We ran PBE on trigonal SnSi₅C₆ (space group P3m1, #156) (under uniaxial strain of +0.8% in the [0001] direction) and found that its electron effective mass is 0.42 mₑ.